First-principles data

* Zr adatom on Hf(0001): PBEsol (remark: the same calculation in r2SCAN+rVV10 missed its lab check on metal adatoms) adsorption energy relative to the free atom (negative = bound) -5.560 eV
* rhombohedral perovskite lanthanum aluminium oxide, aluminum-site cobalt, net spin 0 μB at charge 0 and 1 μB at charge -1, in a metastable form at charge -1: DD-r²SCAN (remark: a lower electronic state was found; such values missed their lab check) structural relaxation energy of the q = 0 state from the atomic positions of the q = -1 state 1.40 eV, mean number of phonons emitted (Huang–Rhys factor) on relaxing in charge state 0 from the charge -1 geometry 24, effective phonon frequency ħΩ for charge state 0 in the 0/-1 configuration coordinate diagram 53 meV, structural relaxation energy of the q = -1 state from the atomic positions of the q = 0 state 1.46 eV, mean number of phonons emitted (Huang–Rhys factor) on relaxing in charge state -1 from the charge 0 geometry 26, effective phonon frequency ħΩ for charge state -1 in the 0/-1 configuration coordinate diagram 53 meV
* pristine surface of amorphous Al2O3, surface Al atom (bonded to 4 O, and to Cl of the adsorbate; 1.0 Å below the adsorbate-free surface's top heavy atom) beside intact adsorbed BCl3, coverage 0.90 per nm²: PBEsol ΔSCF on r²SCAN+rVV10 geometries (remark: its lab check passed, but had no case like this; one small patch, and a learned potential made the glass; its calibration, in a metal, may not carry over; at best metastable, as a reacted form is lower; a bond of the surface opens) EB(Al 2p3/2) (adsorbate-free surface E_vac = 0, calibrated to one experimental line) 80.64 eV
* AlCl4 adsorbed on the Al/Ru-terminated RuAl(110) surface: r²SCAN+rVV10//rev-vdW-DF2 (remark: the same calculation in rev-vdW-DF2 missed its lab check; some starts fell apart, so it may be short-lived; the slab's lower magnetic state isn't used) formation energy with Al(s), HCl(g) and H2(g) as reference states -6.60 eV
* Al2O3/In0.5Ga0.5As(001) stack (As-terminated substrate), As atom (bonded to 1 Al at 2.42 Å, 1 Ga at 2.45 Å and 1 In at 2.62 Å; 4.9 Å from the defect's centre; 0.7 Å into the In0.5Ga0.5As from the interface) at an O vacancy (charge 0; 1.0 Å into the amorphous Al2O3 from the interface) in a stack: r²SCAN ΔSCF on HSE06 geometries (remark: atoms' shifts narrowly missed their lab check; one small model of the interface; the alloy is an ordered stand-in; includes a wider rearrangement of the stack) defect-induced shift in the As 3d binding energy of the same atom -0.69 eV
* β-Si3N4(0001) with 6.0 F and 6.0 NH per nm², etch step (*N)2(*NH)SiF + HF(g) + HF(g) → (*N)(*NH)SiF2 + *NH + HF(g) (HF breaking the Si-N back bond (to *N), with a second HF as the proton's relay), 1.50 nm² cell: HSE06-D3(BJ)//r²SCAN+rVV10 (remark: not checked against measurements) coadsorption energy E_coads of both reactant molecules (negative = bound) -0.63 eV
* amorphous InGaZnO_x (In/Ga/Zn molar ratio 1/2/1), 11 O atoms (those within 4 Å of the defect) at an O vacancy (charge +2; the missing O was bonded to 1 In and 2 Ga; nearest metals In at 2.4 Å, Ga at 2.4 Å, Zn at 2.7 Å, Zn at 2.8 Å and Zn at 3.0 Å): r²SCAN (remark: not checked against measurements; a learned potential made the glass; without the cell's charged background, about 0.2 eV higher per unit of positive charge) average initial-state O 1s BE shift vs. the same atoms in the defect-free cell 0.03 eV
* monoclinic ZrO2 in P21/c, La on Zr's site, net spin 1 μB at charge 0 and 0 μB at charge -1: HSE06 (remark: the same atoms are lower as another defect; the host also self-traps holes; from an extrapolated curve; such barriers missed their lab check, and real ones can be far lower) classical h⁺ capture barrier (CCD curve crossing, q_initial = -1) 0.03 eV, activation barrier for capture of a hole at charge -1, Marcus model 0.06 eV
* cubic yttrium sesquioxide, pair made of an oxygen vacancy and yttrium-site hafnium, charge +1, on the Y site with 6 O at 2.25 to 2.33 Å: r²SCAN (remark: the vacancy's electrons may be shared out unevenly) Bader effective charge of an individual O atom at a distance of 4.6 Å from the defect center -1.47 e
* 3C-SiC (F-43m) with Cd on 3.12% of the C sites (1.5×10²¹ cm⁻³), periodic array of neutral dopants, at the undoped r2SCAN lattice, no spin-orbit coupling: TASK on r²SCAN geometries (remark: not checked against measurements; its carriers are neither clearly free nor bound) computed mean energy of the 2nd-lowest spin-majority impurity band within the band gap above the VB edge 2.07 eV, computed E − EV at the bottom of the second-lowest majority-spin in-gap impurity band 1.94 eV, computed E_top of the second-lowest majority-spin gap impurity band, referenced to EV 2.33 eV, band filling of the second-lowest majority-channel impurity band inside the gap 100 %, Cd character of the second-lowest majority-spin impurity band in the band gap 30 %, contribution from atoms neighbouring the Cd impurity to the second-lowest-lying majority-spin defect band in the gap 26 %
* reaction Ru(Me-amd)2(CO)2* → Ru(Me-amd)2(CO)* + CO* on Ru(0001) precovered with 12.6 Si per nm², 1.59 nm² cell, Me-amd: N,N'-dimethylacetamidinate: RPBE//rev-vdW-DF2 (remark: the layer has a lower arrangement that the search missed; the surface itself rearranges; the layer rearranges into a lower form than its reference; the search may have missed a lower arrangement of the layer; the clean surface was searched harder than the layer; DFT didn't follow the whole path; it binds differently on the clean surface) transition-state destabilization relative to the clean surface, both energies referenced to the gas (positive = less stable) 2.48 eV
* slab of Si(100)-(2×1) with each dimer atom capped by one H and 6.8 caps per nm² subsequently exchanged for I, recoil ejection of I from the surface, kick along the outward normal to the I atom, which has 1 I-Si bond to the surface and is outermost, 1.18 nm² cell at 0 K: RPBE on r²SCAN geometries (remark: the same calculation in r2SCAN missed its lab check on differences between elements' cohesive energies) frozen-geometry removal energy E_rem of neutral I 2.28 eV
* wurtzite GaN in P63mc, Al on Ga's site next to P on N's site, net spin 1 μB at charge +1 and 0 μB at charge 0: HISS (remark: the pair isn't bound at some charges; from an extrapolated curve; such values missed their lab check) structural relaxation energy of the q = +1 state from the atomic positions of the q = 0 state 0.49 eV, mean number of phonons emitted (Huang–Rhys factor) on relaxing in charge state +1 from the charge 0 geometry 11
* α-cristobalite SiO2(101) with 4.9 single silanols per nm², band of the C-H stretch of CH bonded to two C and Hf (10 modes per cell) at the reacting site after the step O-H* + HfCp2Me2 → O-Hf(C5H5)2Me* + CH4, 1.6 nm² cell: PBEsol (remark: the product may have lower forms) mean bond distance of the stretching bonds 1.091 Å
* the aqueous cleavage of the Ge-N bond of GeF3-NH2 (a cluster model of the oxidised surface of a nitride of Ge) by HF2⁻, 3 further explicit waters, etchant at 1 mol/L, associative path: r²SCAN-D4/SMD//B3LYP-D4 (remark: this method missed its lab check) ΔG(separated reactants → reactant complex) at 25 °C 21.4 kJ/mol, ΔG of the first intermediate (adduct) vs. separated reactants at 25 °C -25.5 kJ/mol, Gibbs free energy of TS2 (2 H transfers) relative to the separated reactants at 25 °C -27.4 kJ/mol, Gibbs free energy of the second intermediate (adduct) relative to the separated reactants at 25 °C -38.7 kJ/mol, Gibbs free energy change at 25 °C from the separated reactants to the third transition state (3 H transfers) -40.0 kJ/mol, Gibbs free energy change for forming the third intermediate (adduct) from the isolated reactants at 25 °C -59.9 kJ/mol
* an extra F atom in amorphous Ru72B28, in one cell, at the most stable site, with nearby atoms Ru 2.11, Ru 2.13, Ru 2.25, Ru 2.57 Å away, without zero-point energy: RPBE on rescaled r²SCAN geometries (remark: not checked against measurements; a most stable site has a host atom moved to another place, and a lower one may have been missed; a learned potential made the glass) energy change per atom on dissolving from F2 gas into the most stable site -0.45 eV